Computed values

wurtzite GaN with Mg on 12.5% of the cation sites and Si on 12.5% of the cation sites, stress-free, one quasi-random Ga36Mg6Si6N48 cell, single domain
functional: DFT-LDA
remark: not checked against measurements
piezoelectric constant e33: 0.93 C/m²
piezoelectric constant e31: -0.47 C/m²
piezoelectric constant e15: -0.33 C/m²
piezoelectric constant e31,f of a clamped film: -0.73 C/m²

a single Au adatom on bare α-Al2O3(0001)
functional: rev-vdW-DF2
remark: the same calculation in r2SCAN+rVV10 missed its lab check on metal adatoms
adsorption energy from the free atom (negative if bound): -1.015 eV

Al(CH3)3Cl_ads → Al(CH3)3_ads + Cl_ads on aluminum-terminated Al3Ti(110)
functional: r2SCAN+rVV10//rev-vdW-DF2
remark: the same calculation in rev-vdW-DF2 missed its lab check; only an estimate, as no saddle converged
activation barrier from the adsorbed reactant: 0.35 eV

amorphous InGaZnO4 quenched at 3 K/ps, In atom (bonded to 6 O at 2.09 to 2.38 Å), quenched structure 4, no defects
functional: r²SCAN
remark: such values missed their lab check, which had only other elements; a learned potential made the glass
quadrupole coupling C_Q of ¹¹⁵In: -233 MHz
field-gradient asymmetry η: 0.81

the reaction Ru(PhEt)* + O* → Ru(cyclo[C(CH2CH2)CHCHCHCHCH])* + OH* on Ru(10-15), PhEt: ethylbenzene
functional: optB88-vdW//rev-vdW-DF2
remark: the same calculation in rev-vdW-DF2 missed its lab check
activation barrier from the separately adsorbed reactants: 1.86 eV

silicon, (C(i) + F(i)) complex, charge -1, atom: C with 3 Si at 1.76 to 1.82 Å, part of the defect
functional: PBEsol ΔSCF on r2SCAN geometries
remark: such values missed their lab check; one k-point can split like atoms by about 0.3 eV
core-level C 1s binding-energy shift (relative to C on Si's site at charge 0): -2.64 eV

fluorinated monoclinic HfO2(-111), with 18.3 F per nm², O atom (bonded to H and C; donating an H bond to F) of intact adsorbed HCOOH, coverage 0.76 per nm²
functional: HSE06 ΔSCF on r2SCAN+rVV10 geometries
remark: its lab check passed, but had no case like this; the surface is metastable, as it has a lower form; a bond of the surface opens
core-level O 1s binding energy (from the vacuum level of the adsorbate-free surface, calibrated to one measured line): 541.02 eV
core-level O 1s binding-energy shift (relative to the substrate's own line): 3.07 eV

shorted SrRuO3(001)/PbTiO3(001)/SrRuO3(001) MFM stack (tetragonal P4mm ferroelectric, SrO electrode termination), 25 cation planes thick, ending in TiO2, cubic perovskite SrRuO3 strained to fit the film, abrupt single-domain model, planes counted from the interface that the polarization points away from
functional: r2SCAN+rVV10
remark: not checked against measurements
density of states at the Fermi level in cation plane 7: 7.3e-07 per eV per cation
density of states at the Fermi level in cation plane 8: 3.8e-07 per eV per cation
density of states at the Fermi level in cation plane 9: 6.4e-08 per eV per cation
density of states at the Fermi level in cation plane 10: 4.4e-08 per eV per cation
density of states at the Fermi level in cation plane 11: 1.7e-08 per eV per cation
density of states at the Fermi level in cation plane 12: 4e-08 per eV per cation